Simulation summary

CoLi2(11-23) (R-3m); DFT (r2SCAN); work function 2.8 eV
Cr3Cu2F21 (P-1); r2SCAN+U+rVV10; calculated band gap 1.1 eV
OsFeNi2O6 (R3); r2SCAN+U; net moment 0.2 μB/atom
WMn2O6 (Cm); r2SCAN+U; net moment per magnetic atom with spins free to turn 4.00 μB